First-principles data

Calculations on a surface Pt atom (bonded to 9 Pt, and to In of the adsorbate; level with the adsorbate-free surface's top heavy atom; one of 3 alike) beside reacted InMe3 (split into CH3In (on Pt) and 2 × CH3 (on Pt)) on bare Pt(111) (coverage 0.94 per nm²) with RPBE ΔSCF on r2SCAN+rVV10 geometries (remark: its lab check passed, but had no case like this; other products may be lower) yield a core-level Pt 4f7/2 binding energy (from the Fermi level, calibrated to one measured line) of 70.98 eV and a core-level Pt 4f7/2 binding-energy shift (relative to the substrate's own line) of -0.08 eV.